First-principles data

formula; symmetry; theory; remark; formation energy [eV/atom]
In4SeS3; Pm; PBE+D3(BJ); -; -0.61
Cs2HfWCl6; P-3m1, trigonal; r2SCAN; doubtful: it includes the strain energy of another functional's geometry; -1.53